Calculated properties

At the hybrid DFT (HSE06) level, S_N at an interfacial N dangling bond with three Ga back-bonds in SiO<sub>2</sub> on the polar faces of GaN (1.1 Å into the GaN from interface 2, the N face, (000-1), of GaN against SiO2) (remark: one site in one model; not checked against measurements) shows a passivation reaction energy (negative if exothermic) exchanging atoms with orthorhombic S8 and N2 molecules (Fermi level at mid-gap of GaN) of -1.53 eV.